Calculated properties

- manganese monoselenide (MnSe) (#194), 90° magnetic spiral: DFT (LDA) net spin moment 0.00 μB per atom